First-principles data

* wurtzite aluminum nitride [P6_3mc, No. 186], Mg interstitial, 1E20 defects/cc, defect charge +2, free-carrier scattering off: r2SCAN + T-matrix and Boltzmann transport (remark: this method missed its lab check on dopants that give free carriers; the defect's scattering is probably a little low) mean phonon-defect scattering rate from the force-constant change alone (2 THz) 0.19 ns⁻¹, mean phonon-defect scattering rate from the force-constant change alone (3 THz) 1.1 ns⁻¹, mean phonon-defect scattering rate from the force-constant change alone (4 THz) 3.9 ns⁻¹, mean phonon-defect scattering rate from the force-constant change alone (6 THz) 110 ns⁻¹, mean phonon-defect scattering rate from the force-constant change alone (8 THz) 120 ns⁻¹, mean phonon-defect scattering rate from the force-constant change alone (12 THz) 190 ns⁻¹